{"compound": "clean surface of Al2O3 in the amorphous phase", "system": "surface Al atom (bonded to 3 O, and to C of the adsorbate; 0.2 Å below the adsorbate-free surface's top heavy atom) beside reacted AlMe2Cl (split into C2H6Al (on Al and O) and Cl (on Al)), at a coverage of 0.90/nm²", "method": "r2SCAN on r2SCAN+rVV10 geometries", "remark": "one small patch, and a learned potential made the glass; other products may be lower", "ground-state partial charge on Al from Bader analysis [e]": 2.46, "net Bader charge of the core-ionized aluminum atom, core-hole charge included [e]": 2.83}